formula  symmetry  case  functional  remark  result  experiment
ZrSiO₄  P4/nbm, tetragonal  -  GGA-PBE  -  ΔH_f -2.96 eV per atom  ZrSiO4 (phase not stated): formation enthalpy -2023.8 kJ/mol, or -3.4959 eV/atom (298 K)
KNaCl₂  P-3m1, trigonal  -0.75% biaxial strain in the (0001) plane  PBE0  -  computed electronic band gap 7.01 eV  -
InH2F  P4/mmm  -  r²SCAN  -  D(E) averaged from about 0.2 eV below to about 0.2 eV above E_F 0.057 states/eV per atom  -
GeReS₂Se₂  P3m1, trigonal  -  PET-OMat-S (machine-learned potential)  doubtful: it includes the strain energy of another functional's geometry  ΔH_f -0.08 eV per atom  -
CoCrS₂Cl₂  -  nanosheet  optB88-vdW  doubtful  electron work function 6.30 eV  -
W3MoS8  Imm2  +0.75% shear strain between [100] and [010]  PBE+D3(BJ)  doubtful  m_e* 0.55 mₑ  -
Ni2Pt  Immm  -  GGA-PBEsol  -  average volume per atom 12.1 Å^3/atom  -
CdZnO2  P3m1  -2% uniaxial strain along [0001]  GGA-PBEsol  -  minimum optical phonon frequency ω_min at the Γ point (imaginary modes negative) 32.41 cm⁻¹  -